Calculated properties

harmonic transition-state theory on r2SCAN+rVV10//rev-vdW-DF2 predicts that the splitting of adsorbed H2 into 2 adsorbed hydrogen atoms on the molybdenum (321) surface bearing 2.4 acetylacetonate groups per square nanometer (1.67 nm² cell, acac: acetylacetonate) (remark: the same calculation in rev-vdW-DF2 missed its lab check on clean surfaces' barriers; it may split as it lands) has a log10 of the forward rate constant in s⁻¹ (200 °C) of 13.0, a log10 of the forward rate constant in s⁻¹ (300 °C) of 13.1 and a log10 of the forward rate constant in s⁻¹ (400 °C) of 13.1.

harmonic transition-state theory on rev-vdW-DF2 predicts that the reaction Rh(C2H4)2(acac)* → Rh(C2H4)(acac)* + C2H4* on Rh(111) precovered with 10.2 H per nm² (1.57 nm² cell, acac: acetylacetonate) (remark: this method missed its lab check on clean surfaces' barriers; DFT didn't follow the whole path; may be too fast, as any rise to the separated fragments isn't counted) has a log10 of the forward rate constant in s⁻¹ (200 °C) of 8.7, a log10 of the forward rate constant in s⁻¹ (300 °C) of 9.7, a log10 of the forward rate constant in s⁻¹ (400 °C) of 10.4 and a log10 of the reaction probability per collision from the gas (300 °C, if the layer doesn't block it) of 0.0.

harmonic transition-state theory on optB88-vdW//rev-vdW-DF2 gives scission of a ring bond in cyclo[C(O)CCHCH2CHCCH2CH2]*, yielding CCHCH2CHCCH2CH2CO*, on Pt(111) (remark: the same calculation in rev-vdW-DF2 missed its lab check on barriers) a log10 of the forward rate constant in s⁻¹ (200 °C) of 2.6, a log10 of the forward rate constant in s⁻¹ (300 °C) of 4.5, a log10 of the forward rate constant in s⁻¹ (400 °C) of 5.8 and a log10 of the backward rate constant in s⁻¹ (300 °C) of -2.5.

harmonic transition-state theory on RPBE//rev-vdW-DF2 gives Si2H6* + Cl* → SiH3SiH2* + HCl* on Ru(0001) (5.9 Cl/nm² precoverage) (in-plane cell area 1.02 nm²) (remark: an adsorbate has partly split; it may split as it lands; the barrier may be too high, as the path starts above the reactants' lowest state; a lower path, on which other bonds change too, may exist; the barrier may be too low, as DFT didn't follow the whole path) a log10 of the forward rate constant in s⁻¹ (200 °C, per site at unit coverages) of -7.4, a log10 of the forward rate constant in s⁻¹ (300 °C, per site at unit coverages) of -3.8 and a log10 of the forward rate constant in s⁻¹ (400 °C, per site at unit coverages) of -1.3.

harmonic transition-state theory on optB88-vdW//rev-vdW-DF2 predicts that the reaction ZrHCp2Cl* + H* → ZrCp2Cl* + H2* on Al-terminated D023-ZrAl3(110) (remark: the same calculation in rev-vdW-DF2 missed its lab check on barriers) has a log10 of the forward rate constant in s⁻¹ (200 °C, per site at unit coverages) of 1.1, a log10 of the forward rate constant in s⁻¹ (300 °C, per site at unit coverages) of 3.2, a log10 of the forward rate constant in s⁻¹ (400 °C, per site at unit coverages) of 4.7 and a log10 of the backward rate constant in s⁻¹ (300 °C, per site at unit coverages) of 5.7.

harmonic transition-state theory on r2SCAN+rVV10//rev-vdW-DF2 gives the reaction Ir(C2H4)2(Cp)* → Ir(cyclo[CCHCHCHCH])(C2H4)2* + H* on Ir(111) precovered with 5.0 O per nm² (1.61 nm² cell) (remark: the same calculation in rev-vdW-DF2 missed its lab check on clean surfaces' barriers; the barrier may be too low, as DFT didn't follow the whole path; no saddle, as the path falls straight to the products; may be too fast, as any rise to the separated fragments isn't counted) a log10 of the forward rate constant in s⁻¹ (200 °C) of 12.9, a log10 of the forward rate constant in s⁻¹ (300 °C) of 12.8 and a log10 of the forward rate constant in s⁻¹ (400 °C) of 12.7.

harmonic transition-state theory on r2SCAN+rVV10//rev-vdW-DF2 gives the reaction AlH3(N(CH3)3)* → AlH2(N(CH3)3)* + H* on Al/Sc-terminated Al3Sc(111) precovered with 3.0 (Cp) per nm² (in-plane cell area 2.03 nm²) (remark: the same calculation in rev-vdW-DF2 missed its lab check on clean surfaces' barriers; the surface itself rearranges; may include a further rebuilding of the surface; no saddle, as the path falls straight to the products; may be too fast, as any rise to the separated fragments isn't counted) a log10 of the forward rate constant in s⁻¹ (200 °C) of 12.1, a log10 of the forward rate constant in s⁻¹ (300 °C) of 12.1, a log10 of the forward rate constant in s⁻¹ (400 °C) of 12.1 and a log10 of the reaction probability per collision from the gas (300 °C, if the layer doesn't block it) of 0.0.

harmonic transition-state theory on RPBE//rev-vdW-DF2 gives the reaction Hf(CH3O)(MeCp)2(CH3)* + H* → Hf(CH3O)(MeCp)(CH3)* + MeCpH* on Si-terminated HfSi(210) (axes b < c < a) (MeCpH: 1-methylcyclopentadiene) (remark: the path may rise further; only an estimate, as no saddle converged) a log10 of the forward rate constant in s⁻¹ (200 °C, per site at unit coverages) of -2.3, a log10 of the forward rate constant in s⁻¹ (300 °C, per site at unit coverages) of 0.5, a log10 of the forward rate constant in s⁻¹ (400 °C, per site at unit coverages) of 2.5 and a log10 of the backward rate constant in s⁻¹ (300 °C, per site at unit coverages) of -4.0.

harmonic transition-state theory on RPBE//rev-vdW-DF2 gives iodine loss from adsorbed SiBrI (SiBrI* → SiBr* + I*) on the Si/Ti-terminated C54-TiSi2(131) slab with bulk axes a < b < c (remark: a bond is so stretched that an adsorbate may be little more than its pieces; the saddle has no imaginary mode on a rigid slab; further bonds break past the saddle) a log10 of the forward rate constant in s⁻¹ (200 °C) of 9.7, a log10 of the forward rate constant in s⁻¹ (300 °C) of 10.4 and a log10 of the forward rate constant in s⁻¹ (400 °C) of 10.9.

harmonic transition-state theory on RPBE//rev-vdW-DF2 gives the dissociation of adsorbed COOH into adsorbed CO and OH on the Al-terminated NiAl(100) surface a log10 of the forward rate constant in s⁻¹ (200 °C) of 5.1, a log10 of the forward rate constant in s⁻¹ (300 °C) of 6.5, a log10 of the forward rate constant in s⁻¹ (400 °C) of 7.5 and a log10 of the backward rate constant in s⁻¹ (300 °C, per site at unit coverages) of -2.2.

harmonic transition-state theory on rev-vdW-DF2 predicts that the reaction Si3H8* + F* → SiH3SiH2SiH2* + HF* on Si-terminated MnP-type RhSi(011) (axes b < a < c) precovered with 10.1 F per nm² (in-plane cell area 1.58 nm²) (remark: this method missed its lab check on clean surfaces' barriers; the surface itself rearranges; the layer rearranges into a lower form than its reference; the layer has a lower arrangement that the search missed; may include a further rebuilding of the surface; only an estimate, as no saddle converged) has a log10 of the forward rate constant in s⁻¹ (200 °C, per site at unit coverages) of -11.9, a log10 of the forward rate constant in s⁻¹ (300 °C, per site at unit coverages) of -7.3 and a log10 of the forward rate constant in s⁻¹ (400 °C, per site at unit coverages) of -4.1.

harmonic transition-state theory on optB88-vdW//rev-vdW-DF2 gives the reaction Si2Cl6* → 2 SiCl3* on Co/Si-terminated CoSi(100) precovered with 1.9 (Cp) per nm² (in-plane cell area 1.56 nm²) (remark: the same calculation in rev-vdW-DF2 missed its lab check on clean surfaces' barriers; the barrier may be far too high, as the path may not begin at the reactant's lowest pose; may be too fast, as any rise to the separated fragments isn't counted) a log10 of the forward rate constant in s⁻¹ (200 °C) of -2.7, a log10 of the forward rate constant in s⁻¹ (300 °C) of 0.0, a log10 of the forward rate constant in s⁻¹ (400 °C) of 1.9 and a log10 of the reaction probability per collision from the gas (300 °C, if the layer doesn't block it) of -0.3.

harmonic transition-state theory on r2SCAN+rVV10//rev-vdW-DF2 gives Ta(CH3O)(NH2)(ads) → Ta(NH2)(ads) + CH3O(ads) on ε-TaN(10-11) (N termination) (remark: the same calculation in rev-vdW-DF2 missed its lab check on barriers) a log10 of the forward rate constant in s⁻¹ (200 °C) of 0.6, a log10 of the forward rate constant in s⁻¹ (300 °C) of 2.6, a log10 of the forward rate constant in s⁻¹ (400 °C) of 4.0 and a log10 of the backward rate constant in s⁻¹ (300 °C, per site at unit coverages) of 5.3.

harmonic transition-state theory on rev-vdW-DF2 gives the reaction MoOCl4* + SiI3* → MoOCl3* + SiClI3* on Si-terminated Mo5Si3(110) (remark: this method missed its lab check on barriers; a much lower path may exist; the path's real top is probably higher; only an estimate, as no saddle converged) a log10 of the forward rate constant in s⁻¹ (200 °C, per site at unit coverages) of -15.8, a log10 of the forward rate constant in s⁻¹ (300 °C, per site at unit coverages) of -10.6 and a log10 of the forward rate constant in s⁻¹ (400 °C, per site at unit coverages) of -6.9.

harmonic transition-state theory on rev-vdW-DF2 predicts that the reaction Ni(CH2CHCH2)(Cp)* → Ni(Cp)* + CH2CHCH2* on Ni/Si-terminated NiSi(111) precovered with 4.3 I per nm² (in-plane cell area 1.16 nm²) (remark: this method missed its lab check on clean surfaces' barriers; the layer rearranges into a higher form than its reference, and a lower one may exist; may be too fast, as any rise to the separated fragments isn't counted) has a log10 of the forward rate constant in s⁻¹ (200 °C) of 1.2, a log10 of the forward rate constant in s⁻¹ (300 °C) of 3.3 and a log10 of the forward rate constant in s⁻¹ (400 °C) of 4.8.

harmonic transition-state theory on optB88-vdW//rev-vdW-DF2 predicts that the reaction MoH2Cp2* → MoHCp2* + H* on Si-terminated tetragonal MoSi2(112) precovered with 6.1 Cl per nm² (1.65 nm² cell) (remark: the same calculation in rev-vdW-DF2 missed its lab check on clean surfaces' barriers; the surface itself rearranges; includes a transfer of charge that depends on the cell, and is probably overstated; the layer rearranges into a higher form than its reference, and a lower one may exist; the search may have missed a lower arrangement of the layer; may include a further rebuilding of the surface; getting through the layer probably has a higher barrier; may be too fast, as any rise to the separated fragments isn't counted) has a log10 of the forward rate constant in s⁻¹ (200 °C) of 6.8, a log10 of the forward rate constant in s⁻¹ (300 °C) of 7.6 and a log10 of the forward rate constant in s⁻¹ (400 °C) of 8.3.